harmonic transition-state theory on RPBE//rev-vdW-DF2 predicts that the W(110) surface reaction step WO₂Cl₂(s) + BH₂(s) → WO₂Cl(s) + BH₂Cl(s), with (s) denoting an adsorbed surface species (remark: an earlier saddle may be higher) has a lg(k_rev/s⁻¹) at 300 °C, site-normalised, unit coverages of 7.9.
r2SCAN+rVV10 gives a zinc film strained to the in-plane lattice constant of bare TaC(100) (coverage of 1 monolayer) an electronic work function (EWF) of 4.59 eV, a nearest-neighbour distance between first-layer atoms and substrate C atoms of 2.12 Å, a net Bader charge per atom of the first layer of 0.11 e and an abs(μ_spin) per atom (Hirshfeld, top layer) of 0.00 μ_B.
HISS predicts that Sn on Si's site next to interstitial H in diamond cubic Si (Fd-3m) (net spin 1 μB at charge 0 and 0 μB at charge -1) (remark: one charge is never the lowest (negative U); such values missed their lab check) has a vertical emission energy for radiative capture of an electron by the defect in charge state 0 of 0.50 eV, a vertical photoionization energy for electron emission from charge state -1 of 0.76 eV, a vertical emission energy for recombination of a valence band hole with the defect in charge state -1 of 0.66 eV and an optical ionization energy (vertical) for hole detrapping from charge 0 of 0.92 eV.
r2SCAN on r2SCAN+rVV10 geometries predicts that one HF molecule in a-SiO₂ (at one cell's limiting aperture, a ring window of 10 Si and 10 O atoms, centered 2.34 Å from the closest atom of the undeformed glass, nearest contact H–O 1.68 Å) (remark: not checked against measurements; a learned potential made the glass) has a permeation activation energy EP (maximum along the most favorable pathway through the glass, measured from the free gas) of 0.13 eV and a percolation barrier for diffusion through the glass, measured from the deepest site of 0.48 eV.